Calculated properties

| Formula | Space group | Theory | Remark | Mean separation ⟨d⟩ between aluminum and its 11 closest neighbors [angstrom] | Mean separation ⟨d⟩ between cadmium and its 11 closest neighbors [angstrom] |
|---|---|---|---|---|---|
| Mn2Al5Cd7 | C2 | DFT (r2SCAN) | doubtful: the cells may differ in a second way, such as a distortion that only some of them made, so their differences needn't come from the stated change | 2.946 | 3.048 |